Computed values

At the LAK with a full core hole on r2SCAN geometries level, an O atom (neighbours Ga at 1.80 Å (which has 4 O), Ga at 1.81 Å (4 O), Ga at 2.03 Å (6 O)) in amorphous In-Ga-Zn oxide (In:Ga:Zn = 1:4:1) (defect-free, quenched sample 6, 1 eV broadening, energy scale calibrated to ZnO's measured peak) (remark: such values missed their lab check; a learned potential made the glass) shows an onset of the O K-edge absorption (where the cross-section reaches 0.25 Mb) of 532.51 eV, a centroid of the O K-edge absorption (over 528 to 548 eV) of 538.82 eV, a peak energy of the O K-edge absorption (1st of 3 peaks) of 535.3 eV, a peak energy of the O K-edge absorption (2nd of 3 peaks) of 539.7 eV and a peak energy of the O K-edge absorption (3rd of 3 peaks) of 545.7 eV.